Simulation summary

## HfOSe [P4/nmm, tetragonal]
r2SCAN results
formation energy: -2.56 eV/atom

## CsAuI2 [I41/amd]
r2SCAN results
formation energy: -0.85 eV/atom

## Ba2SbI [Fm-3m]
HSEsol results
formation energy: -1.53 eV/atom

## InPt4Sc3 [R-3m, rhombohedral]
r2SCAN results
formation energy: -1.18 eV/atom

## Zr2NaS4 [R-3m, rhombohedral]
PBEsol results
formation energy: -1.58 eV/atom

## Cu2PbO4 [I4_1/a, tetragonal]
r2SCAN results
formation energy: -0.85 eV/atom

## Ru2MnGe [Fm-3m]
r2SCAN results
formation energy: -0.35 eV/atom

## Ge3Si7O20 [I-4, tetragonal]
r2SCAN results
formation energy: -2.61 eV/atom